formula	space group	theory	computed band gap Eg [eV]
Au2Ag6Sb	Immm	HISS	0.00